At the r2SCAN level, Ba2Ag3PdZn4 [C222] (remark: doubtful: a label or description may not fit the structure that was computed) shows an energy of mixing ΔE_mix (reference states: BaAg2Zn2 and BaPd2Zn2, both in space group I4/mmm) of 5.412 meV per atom.